Al₅CuSe₈ (space group No. 216) by r²SCAN -> specific heat at constant volume at 298 K 0.386 J g⁻¹ K⁻¹
Sr₇SnB₆O₁₈ (space group No. 148) by r²SCAN -> specific heat at constant volume at 298 K 0.503 J g⁻¹ K⁻¹